Computed values

ThCo5 (space group P6/mmm), (10-10) surface by r2SCAN meta-GGA → ΔE_ads(H2O) at the r²SCAN level -0.80 eV, ΔE_ads(NH3) at the r²SCAN level -0.80 eV, ΔEad(H2O) − ΔEad(NH3) from DFT with r²SCAN -0.005 eV